r²SCAN-D4//ωB97X-D3(BJ) run on dissociative (e,2e) ionization of gas-phase MnI(CO)3 to CO⁺ and neutral MnI(CO)2 (remark: not checked against measurements; a ground state's spin is unsure) finished: 0 K thermochemical limit for the reaction = 15.47 eV
B2GP-PLYP-D3(BJ)//ωB97X-D3(BJ) run on Br atom elimination from WOBr3 upon gas-phase electron capture to leave the WOBr2⁻ anion (remark: not checked against measurements) finished: 0 K thermochemical limit for the reaction = 1.36 eV